Calculated properties

## SiH2Cl2* dissociation into SiH2Cl* and Cl* on the Si-terminated (112) surface of tetragonal WSi2 with 12.9 preadsorbed O atoms per nm², 1.24 nm² cell
rev-vdW-DF2 results
remark: this method missed its lab check on clean surfaces' barriers; the barrier may be too high, as the path starts above the reactants' lowest state; the surface itself rearranges; the layer rearranges into a higher form than its reference, and a lower one may exist; may include a further rebuilding of the surface; it binds differently on the clean surface
E_TS(covered) − E_TS(clean), both relative to the gas phase: 2.00 eV

## zircon-type O4SiZr, Mg interstitial
DD-RSH-CAM results
remark: the carriers may be the host's own; a lower state may be missing; this method missed its lab check on levels
0–0 transition energy for hole capture starting from charge state +1: 6.16 eV
lattice reorganization energy λ (h⁺ capture, initial q = +1): 1.07 eV
average phonon energy ⟨ħω⟩ for hole trapping at a defect of charge +1: 89 meV
lower-bound Huang-Rhys factor for capture of a hole by the defect with charge +1: 12.0
classical activation energy for non-radiative capture of a hole by the defect with charge +1: 6.01 eV
PL peak position for radiative hole capture by the +1 charge state: 5.08 eV

## amorphous In-Ga-Zn oxide (In:Ga:Zn = 2:1:1), metal with a share of the trapped electrons at interstitial H (charge -1; with two electrons trapped on metals)
HSE06 ΔSCF on r2SCAN geometries results
remark: not checked against measurements; a learned potential made the glass; without the cell's charged background, about 0.2 eV higher per unit of positive charge; most sites may ionize in a larger cell; some sites aren't minima in HSE06; most sites include a lasting rearrangement of the glass; most sites are probably less stable than at charge +1
ΔE_B(In 3d) relative to the In average in the defect-free film (mean of 45 sites where the atom is In): -0.46 eV
lowest shift in In 3d core-electron binding energy (ΔCEBE) among 45 indium sites, measured from the indium mean in the defect-free film: -1.13 eV
highest In 3d core-level shift among 45 In sites, relative to the mean In 3d binding energy of the defect-free film: 0.18 eV
average In 3d binding energy shift of the 10 In atoms coordinated by 3 O, with respect to the In average in the defect-free film: -0.33 eV
average In 3d binding energy shift of the 24 In atoms coordinated by 4 O, with respect to the In average in the defect-free film: -0.45 eV
average In 3d binding energy shift of the 11 In atoms coordinated by 5 O, with respect to the In average in the defect-free film: -0.58 eV

## Ti in P6_3/mmc, No. 194, vacancy-mediated migration of Sc, on Ti's site, paired with a vacancy of Ti
DFT-r2SCAN results
remark: a structure wasn't relaxed in its final electronic state
μ(Sc) at the transition state: 0.01 Bohr magnetons
transition-state relaxation volume: -1.5 Å^3
shortest Sc-Ti interatomic distance at the saddle point: 2.85 Å

## Si2H6* → 2 SiH3* at the Ni/Si-terminated NiSi(111) surface covered beforehand by 2.6 PF3 per square nanometre, 1.16 nm² cell
harmonic transition-state theory on RPBE//rev-vdW-DF2 results
remark: the surface itself rearranges; the layer rearranges into a higher form than its reference, and a lower one may exist
log10 of the reverse rate coefficient in s⁻¹ per surface site at 300 °C, for unit coverages of the reacting species: -6.8

## single-layer Al2O3 with an α-In2Se3-type structure, in a form that is polar, but stacked as AbBaC, on its own relaxed lattice
DFT-r2SCAN results
remark: not checked against measurements
total-energy difference E − E(polar): 6.64 meV per 5-atom cell

## Si2Cl6 on clean β-Si3N4(0001), coverage 0.67 per nm², reacted: split into Si2Cl4 (on N and Si) and 2 × Cl (on Si), 3 Si-Cl bonds opened and 1 Si-Cl bond formed
HSE06-D3//r2SCAN+rVV10 results
remark: not checked against measurements; the surface is metastable, as it has a lower form; other products may be lower
reaction energy for chemisorption from the gas, with reaction at the surface (negative = exothermic): -8.05 eV

## N-doped amorphous In-Ga-O (one N_O, In:Ga = 1:5), at an O site originally bonded to Ga at 1.84 Å, Ga at 1.90 Å, Ga at 1.98 Å
DD-PBE0 results
remark: a learned potential made the glass; not checked against measurements, and a related check on crystals missed; one site in one model; includes a lasting rearrangement of the glass
ΔE for filling V_O with ½N2 (q = +2 → -1, E_F = E_CBM, negative if favorable): -1.35 eV

## monoclinic Ga2O3, Zn on the Ga site, on the Ga site with 4 O neighbours at a mean 1.84 Å, net spin 2 μB at charge +1 and 1 μB at charge 0, in a metastable form at charge 0
DFT-r2SCAN results
remark: one charge would lose its carrier to a band
mass-weighted atomic displacement between the relaxed +1 and 0 charge states: 1.92 amu^½ Å
largest atomic displacement between the +1 and 0 charge states: 0.15 Å

## (Sr, Zr) co-substituted perovskite BaTiO3 (1 Sr on Ba sites and 1 Zr on Ti sites per 8 formula units), one quasi-random cell, stress-free, space group R3m, pseudocubic axes a ≤ b ≤ c
DFT (LDA) results
remark: not checked against measurements; the cell is polar, so this may be a frozen ferroelectric's response; includes local shifts around the defects
ionic polarisation (point-charge model, formal valences): 18.4 μC/cm²

## otherwise clean GaN(10-10), one In in the nearest like top site (not bonded to the site), reaction CH3* + H* → CH4(g) (recombinative desorption) at two bonded surface atoms (Ga-CH3 and N-H), 1.32 nm² cell
HSE06-D3(BJ)//r2SCAN+rVV10 results
remark: not checked against measurements
E_rxn to fully separated products: 1.74 eV
ΔE_r to the adsorbed product state, prior to desorption: 1.44 eV
desorption energy E_des (gaseous product): 0.30 eV

## Si0.5Ge0.5(100), with OH on each dimer's Si and H on its Ge, on alternate sides of the row, etch step (*Ge)(*GeH)(*Si)Si(OH) + H2O(g) + H2O(g) → (*Ge)(*Si)Si(OH)2 + *GeH2 + H2O(g) (H2O breaking the Si-Ge dimer bond, with a second H2O as the proton's relay), at the Si that starts bonded to O at 1.66, Si at 2.36, Ge at 2.40 and Ge at 2.46 Å, whose 2.46 Å bond breaks, 1.22 nm² cell
transition-state theory on HSE06-D3(BJ)//r2SCAN+rVV10 results
remark: r2SCAN+rVV10 missed its lab check on barriers; a higher saddle may lie on the way; one random arrangement of the alloy
base-10 logarithm of the first-order rate constant in s⁻¹ for reaction of the adsorbed reactant at 25 °C: -7.7
base-10 logarithm of the first-order rate constant in s⁻¹ for reaction of the adsorbed reactant at 250 °C: 0.2

## α-cristobalite SiO2(101) with 4.9 single silanols per nm², gain peak (mostly the antisymmetric Si-O stretch of O bonded to two Si) in the infrared difference spectrum (after less before, reacting groups only, field normal to the surface, 20 cm-1 line width) of the step O-SiMe3* + SiH2Cl2 → O-SiH2Cl* + SiMe3Cl (earlier: SiMe3(NMe2) binds at O-H and loses NMe2 as HNMe2), 1.6 nm² cell
r2SCAN+rVV10 results
remark: such values missed their lab check in r2SCAN+rVV10; the product may have lower forms
harmonic normal-mode frequency: 1168 1/cm

## second transition state in the aqueous cleavage of the Si-Si bond of Si(OH)F-Si on an edge of a ten-atom cage cut from silicon and capped with H, as on a (100) face (a cluster model of silicon) by NH2O⁻, 3 further explicit waters, etchant at 1 mol/L, associative path; at this point: Si-Si breaks
ωB97M-V/SMD//B3LYP-D4 results
Wiberg bond order between the central Si and the leaving Si: 0.33
IAO atomic charge at the Si centre: 1.48 e
IAO charge on the leaving Si: -0.33 e

## amorphous In-Ga-Zn oxide (In:Ga:Zn = 4:1:1), O atom (bonded to 3 In and 1 Zn; 2.86 Å from the defect) at an O vacancy (charge +2; the missing O was bonded to 2 In and 1 Zn; nearest metals In at 2.3 Å, Zn at 2.4 Å, In at 2.6 Å, Zn at 2.9 Å and In at 3.1 Å)
HSE06 on r2SCAN geometries results
remark: such values missed their lab check; a learned potential made the glass
oxygen-17 quadrupolar coupling C_Q: -1.84 MHz

## otherwise H-passivated 4H-SiC (11-20) surface, reaction SiH3CH3(g) → SiH2CH3* + H* (dissociative adsorption; SiH2CH3 goes to the C atom and H to the Si atom) at two bonded surface atoms (bare Si and bare C), 1.07 nm² cell
r2SCAN+rVV10 results
remark: charges from the smooth valence density
QTAIM charge on the reacting C atom at the transition state: -2.65 e
QTAIM charge on the reacting H atom at the transition state: -0.76 e

## tetragonal HfO2:Y,W (P42/nmc, 6.25% Y and 3.12% W relative to all cations), stress-free, one quasi-random Hf29Y2WO64 cell
DFT (LDA) results
remark: the same calculation in r2SCAN+rVV10 missed its lab check; the tetragonal cell is distorted, and is tetragonal only on average; functionals disagree widely
tr(ε^S)/3 (static, relative): 29.2
lowest principal static dielectric constant at constant strain: 27.2
intermediate principal static dielectric constant (strain-clamped): 28.5
highest principal static relative permittivity at constant strain: 31.9

## 2-atom zinc nucleus on the clean GaAs(110) surface, lowest form found, unreacted with the surface
HSE06+D3(BJ)//r2SCAN+rVV10 results
remark: the same calculation in r2SCAN+rVV10 missed its lab check
island binding energy per atom with respect to well-separated adatoms (> 0 if bound): -0.06 eV
reaction energy for cluster(N) → cluster(N−1) + isolated adatom, all adsorbed: -0.11 eV
E_bind per atom, free-atom reference (positive = stable): 0.93 eV

## AlN in P6_3mc, No. 186, Ga_Al at a perfect a-type screw dislocation in the basal plane, Burgers vector 1/3⟨11-20⟩, line along ⟨11-20⟩, core structure: shuffle set, in the middle of a six-membered ring, one defect per 12.4 Å of line
dielectric-dependent r2SCAN hybrid on r2SCAN geometries results
remark: the same calculation in r2SCAN missed its lab check in Si
segregation energy to the dislocation for charge state 0, sign chosen so that positive means attraction: 0.22 eV

## the reactant complex of the gas-phase ligand exchange Ir(EtCp)(CO)2 + AlCl3 → IrCl(CO)2 + Al(EtCp)Cl2, singlet
PBE0-D3(BJ)//ωB97X-D3(BJ) results
remark: not checked against measurements
enthalpy relative to the separated reactants at 298 K: -135.4 kJ mol⁻¹

## gas-phase dissociative electron attachment e⁻ + TeMe(NHtBu) → Te(NHtBu) + CH3⁻
r2SCAN-D4//ωB97X-D3(BJ) results
remark: not checked against measurements
thermochemical threshold at 0 K: 2.05 eV

## amorphous In-Zn oxide (In:Zn = 5:1), Zn atom (bonded to 4 O; 3.11 Å from the defect) at interstitial H (charge -1; as H on metal; nearest metals In at 1.9 Å, In at 2.0 Å, In at 2.9 Å, Zn at 3.1 Å and Zn at 3.4 Å)
HSE06 on r2SCAN geometries results
remark: such values missed their lab check; a learned potential made the glass; usually not the lowest form at this charge; the sign means little, as η is near 1
⁶⁷Zn quadrupolar coupling constant C_Q: -22.7 MHz

## a-GaZnO (Ga:Zn = 2:1), Zn atom (bonded to 4 O; 3.40 Å from the defect) at an O vacancy holding two H (charge +2; as one H on metal and a hydroxyl; the missing O was bonded to 2 Ga and 1 Zn; nearest metals Ga at 1.7 Å, Zn at 2.0 Å, Ga at 2.5 Å, Zn at 2.9 Å and Ga at 3.1 Å)
HSE06 on r2SCAN geometries results
remark: such values missed their lab check; a learned potential made the glass; includes a lasting rearrangement of the glass
⁶⁷Zn quadrupolar coupling constant C_Q: -22.2 MHz

## ZnF2(110) with a single extra ZnF2 formula unit, ligand transfer F* + SiHCl(CH3)2 → Cl* + SiHF(CH3)2, which hands Cl to the added Zn atom (originally bonded to 5 F), 1.65 nm² cell
ωB97M-V//r2SCAN+rVV10 results
remark: not checked against measurements; the product has a lower form
ΔE_r from the lowest-energy bound state found to the separated products: 1.23 eV